When Rh$_{3}$Si$_{2}$ (P$\bar{3}$m1) is calculated with r²SCAN, the 4d-projected local density of states at the Fermi level per eV per rhodium atom is 0.26 and the 3p-projected local density of states at the Fermi level per eV per silicon atom is 0.089. We ran r²SCAN on Sc3Cu2 (P4/mbm) and found that its 3d-projected local density of states at the Fermi level per eV per scandium atom is 1.18 and its 3d-projected local density of states at the Fermi level per eV per copper atom is 0.078. When GaNiFe (P3m1) is calculated with r²SCAN, the 3d-projected local density of states at the Fermi level per eV per iron atom is 0.48, the 3d-projected local density of states at the Fermi level per eV per nickel atom is 0.62, the 4s-projected local density of states at the Fermi level per eV per gallium atom is 0.044 and the 4p-projected local density of states at the Fermi level per eV per gallium atom is 0.22. We ran r²SCAN on Al$_{8}$TaSc$_{3}$ (R3m) and found that its 3d-projected local density of states at the Fermi level per eV per scandium atom is 0.72, its 5d-projected local density of states at the Fermi level per eV per tantalum atom is 0.84 and its 3p-projected local density of states at the Fermi level per eV per aluminum atom is 0.11. When Pt$_{5}$NbMg$_{4}$ (P4/mmm) is calculated with r²SCAN, the 4d-projected local density of states at the Fermi level per eV per niobium atom is 1.01 and the 5d-projected local density of states at the Fermi level per eV per platinum atom is 0.21. We ran r²SCAN on PtMn$_{2}$Ti$_{3}$ (P4/mmm) and found that its 3d-projected local density of states at the Fermi level per eV per titanium atom is 0.18, its 3d-projected local density of states at the Fermi level per eV per manganese atom is 0.24 and its 5d-projected local density of states at the Fermi level per eV per platinum atom is 0.17. When Pt$_{2}$MnHf (P4/mmm) is calculated with r²SCAN, the 5d-projected local density of states at the Fermi level per eV per hafnium atom is 0.40, the 3d-projected local density of states at the Fermi level per eV per manganese atom is 0.37 and the 5d-projected local density of states at the Fermi level per eV per platinum atom is 0.15. We ran r²SCAN on Ta$_{3}$CaS$_{6}$ (P6$_{3}$/mcm) and found that its 3d-projected local density of states at the Fermi level per eV per calcium atom is 0.11, its 5d-projected local density of states at the Fermi level per eV per tantalum atom is 0.84 and its 3p-projected local density of states at the Fermi level per eV per sulfur atom is 0.085. We ran r²SCAN on Ca$_{2}$BaSi$_{6}$ (Immm) and found that its 5d-projected local density of states at the Fermi level per eV per barium atom is 0.11, its 3d-projected local density of states at the Fermi level per eV per calcium atom is 0.13 and its 3p-projected local density of states at the Fermi level per eV per silicon atom is 0.13. When Pt7In (Fm-3m) is calculated with r²SCAN, the 5d-projected local density of states at the Fermi level per eV per platinum atom is 1.30, the 5s-projected local density of states at the Fermi level per eV per indium atom is 0.14 and the 5p-projected local density of states at the Fermi level per eV per indium atom is 0.096. When Al$_{3}$Ta$_{3}$C (Fd$\bar{3}$m) is calculated with r²SCAN, the 5d-projected local density of states at the Fermi level per eV per tantalum atom is 0.65, the 3p-projected local density of states at the Fermi level per eV per aluminum atom is 0.13 and the 2p-projected local density of states at the Fermi level per eV per carbon atom is 0.14. When BiIrMg (F$\bar{4}$3m) is calculated with r²SCAN, the 5d-projected local density of states at the Fermi level per eV per iridium atom is 0.85, the 6s-projected local density of states at the Fermi level per eV per bismuth atom is 0.11 and the 6p-projected local density of states at the Fermi level per eV per bismuth atom is 0.63. We ran r²SCAN on CuRhSi (P4/nmm) and found that its 4d-projected local density of states at the Fermi level per eV per rhodium atom is 0.14, its 3d-projected local density of states at the Fermi level per eV per copper atom is 0.038 and its 3p-projected local density of states at the Fermi level per eV per silicon atom is 0.15. We ran r²SCAN on TiMnSb (Pnma) and found that its 3d-projected local density of states at the Fermi level per eV per titanium atom is 0.45, its 3d-projected local density of states at the Fermi level per eV per manganese atom is 0.29, its 5s-projected local density of states at the Fermi level per eV per antimony atom is 0.006 and its 5p-projected local density of states at the Fermi level per eV per antimony atom is 0.051. When Pb$_{3}$Yb (Pm$\bar{3}$m) is calculated with r²SCAN, the 5d-projected local density of states at the Fermi level per eV per ytterbium atom is 0.22, the 4f-projected local density of states at the Fermi level per eV per ytterbium atom is 0.16, the 6s-projected local density of states at the Fermi level per eV per lead atom is 0.023 and the 6p-projected local density of states at the Fermi level per eV per lead atom is 0.20. When PtRh$_{4}$La$_{2}$Ge$_{3}$ (P$\bar{4}$m2) is calculated with r²SCAN, the 5d-projected local density of states at the Fermi level per eV per lanthanum atom is 0.53, the 4f-projected local density of states at the Fermi level per eV per lanthanum atom is 0.084, the 4d-projected local density of states at the Fermi level per eV per rhodium atom is 0.52, the 5d-projected local density of states at the Fermi level per eV per platinum atom is 0.69, the 4s-projected local density of states at the Fermi level per eV per germanium atom is 0.046 and the 4p-projected local density of states at the Fermi level per eV per germanium atom is 0.35. We ran r²SCAN on SnFe$_{3}$Hf$_{2}$ (P6$_{3}$/mmc) and found that its 5d-projected local density of states at the Fermi level per eV per hafnium atom is 0.63, its 3d-projected local density of states at the Fermi level per eV per iron atom is 0.41, its 5s-projected local density of states at the Fermi level per eV per tin atom is 0.013 and its 5p-projected local density of states at the Fermi level per eV per tin atom is 0.11. When Pd$_{3}$NiSe$_{8}$ (C2/m) is calculated with r2SCAN+rVV10, the 3d-projected local density of states at the Fermi level per eV per nickel atom is 0.58, the 4d-projected local density of states at the Fermi level per eV per palladium atom is 0.28 and the 4p-projected local density of states at the Fermi level per eV per selenium atom is 0.38. When Ga$_{7}$ZnAg$_{4}$ (P$\bar{3}$m1) is calculated with r²SCAN, the 4d-projected local density of states at the Fermi level per eV per silver atom is 0.061, the 3d-projected local density of states at the Fermi level per eV per zinc atom is 0.012, the 4s-projected local density of states at the Fermi level per eV per gallium atom is 0.099 and the 4p-projected local density of states at the Fermi level per eV per gallium atom is 0.30. When AlGaPt (F$\bar{4}$3m) is calculated with r²SCAN, the 5d-projected local density of states at the Fermi level per eV per platinum atom is 0.20, the 4s-projected local density of states at the Fermi level per eV per gallium atom is 0.057, the 4p-projected local density of states at the Fermi level per eV per gallium atom is 0.39 and the 3p-projected local density of states at the Fermi level per eV per aluminum atom is 0.32. When PdRhNi$_{2}$Si$_{2}$ (P4mm) is calculated with r²SCAN, the 3d-projected local density of states at the Fermi level per eV per nickel atom is 0.42, the 4d-projected local density of states at the Fermi level per eV per rhodium atom is 0.42, the 4d-projected local density of states at the Fermi level per eV per palladium atom is 0.10 and the 3p-projected local density of states at the Fermi level per eV per silicon atom is 0.18. When Al$_{3}$Ru$_{4}$W (I4/mmm) is calculated with r²SCAN, the 5d-projected local density of states at the Fermi level per eV per tungsten atom is 0.27, the 4d-projected local density of states at the Fermi level per eV per ruthenium atom is 0.34 and the 3p-projected local density of states at the Fermi level per eV per aluminum atom is 0.088. When Sc6IrGe2 (P-62m) is calculated with r²SCAN, the 3d-projected local density of states at the Fermi level per eV per scandium atom is 0.80, the 5d-projected local density of states at the Fermi level per eV per iridium atom is 0.26, the 4s-projected local density of states at the Fermi level per eV per germanium atom is 0.011 and the 4p-projected local density of states at the Fermi level per eV per germanium atom is 0.12. We ran r²SCAN on PdIr$_{3}$Y$_{2}$Ge$_{4}$ (P$\bar{4}$m2) and found that its 4d-projected local density of states at the Fermi level per eV per yttrium atom is 0.55, its 5d-projected local density of states at the Fermi level per eV per iridium atom is 0.45, its 4d-projected local density of states at the Fermi level per eV per palladium atom is 0.36, its 4s-projected local density of states at the Fermi level per eV per germanium atom is 0.023 and its 4p-projected local density of states at the Fermi level per eV per germanium atom is 0.29.